Li4NpO5 in I4/m; r2SCAN; minimum neptunium–oxygen bond distance d_min: 1.99 Å; minimum lithium–oxygen bond distance d_min: 2.02 Å
bismutocolumbite (bismuth orthoniobate), absolute temperature 300 K; r2SCAN; lattice thermal conductivity (κl) along [100]: 3.1 W/(m·K); lattice thermal conductivity along the b axis: 2.5 W/(m·K); LTC along the c-axis: 2.1 W/(m·K)